At the DFT (r2SCAN) level, an O atom (bonded to 3 In; 2.92 Å from the defect) at interstitial H (charge -1; as a hydroxyl; nearest metals Ga at 2.5 Å, In at 2.7 Å, In at 2.9 Å, In at 2.9 Å and In at 2.9 Å) in amorphous indium gallium zinc oxide with an atomic ratio of In:Ga:Zn = 10:1:1 (remark: not checked against measurements; a learned potential made the glass; metals trap two of the electrons, and in HSE06 such forms are almost never as stable as charge +1; without the cell's charged background, about 0.2 eV higher per unit of positive charge; with the core hole its sign may differ) shows an initial-state O 1s binding-energy shift (relative to its element's mean in the defect-free film) of -0.29 eV and an initial-state O 1s binding-energy shift (relative to the same atom without the defect) of -0.15 eV.

At the r²SCAN+rVV10 level, an isolated Co adatom on strained Rh(111) (in-plane εxx = εyy = −3%) (remark: this method missed its lab check on metal adatoms; the slab's magnetism may be an artefact) shows an adsorption energy from the free atom (negative if bound) of -3.762 eV.

At the r²SCAN+rVV10 level, a shorted parallel-plate capacitor made of (0001)-oriented WZ Al0.75Y0.25N and (111)-oriented, carbon-terminated TaC electrodes (thickness 8 cation layers, zigzag-chain ordering of the minority cation, B1-TaC strained to the film's in-plane lattice, single domain, abrupt interfaces, P pointing from the first layer to the last) (remark: not checked against measurements; the electrode is strained by up to 6.2%) shows an out-of-plane polar cation-anion offset in cation plane 7 of 0.58 Å and an out-of-plane polar cation-anion offset in cation plane 8 of 0.61 Å.

According to ωB97M-V/SMD//B3LYP-D4, Si–Si bond scission in SiF3-SiF3 (Si cluster model) by aqueous OH⁻ (3 additional explicit H₂O, etchant at 1 mol L⁻¹, associative reaction path) (remark: this method missed its lab check; in ωB97M-V/SMD it lies below a neighboring minimum, so is no barrier from that side) has a Gibbs energy of the fourth transition state relative to the separated reactants (Si-O forms and 2 H transfers, 25 °C) of -104.2 kJ/mol.